{"compound": "amorphous InGaZnO4 of low density (5.53 g/cm³)", "system": "O atom (bonded to 2 Ga and 1 Zn; 2.87 Å from the defect) at an O vacancy holding one H (charge -1; as H on metal; the missing O was bonded to 1 In and 2 Ga; nearest metals Ga at 1.6 Å, In at 2.3 Å, Ga at 2.6 Å, Zn at 3.5 Å and Ga at 3.5 Å)", "method": "LAK on r2SCAN geometries", "remark": "such values missed their lab check; a learned potential made the glass; metals trap two of the electrons, and in HSE06 such forms are almost never as stable as charge +1; includes a lasting rearrangement of the glass", "oxygen-17 quadrupolar coupling C_Q [MHz]": 4.90}
{"compound": "amorphous In-Ga-Zn oxide (In:Ga:Zn = 1:1:4)", "system": "O atom (bonded to 1 In and 3 Zn; 3.44 Å from the defect) at an O vacancy holding one H (charge -1; as H on metal; the missing O was bonded to 4 Zn; nearest metals Zn at 1.1 Å, Zn at 1.6 Å, Zn at 2.2 Å, Zn at 3.2 Å and Zn at 3.3 Å)", "method": "r²SCAN", "remark": "such values missed their lab check; a learned potential made the glass; metals trap two of the electrons, and in HSE06 such forms are almost never as stable as charge +1; includes a lasting rearrangement of the glass", "oxygen-17 quadrupolar coupling C_Q [MHz]": 2.64, "quadrupole asymmetry parameter η": 0.47}
{"compound": "non-crystalline In–Ga–Zn oxide with [In]:[Ga]:[Zn] = 2:1:1", "system": "O atom (bonded to 3 In at 2.02 to 2.14 Å), no defects, quench #2", "method": "LAK on r2SCAN geometries", "remark": "such values missed their lab check; a learned potential made the glass; the sign means little, as η is near 1", "oxygen-17 quadrupolar coupling C_Q [MHz]": 4.95}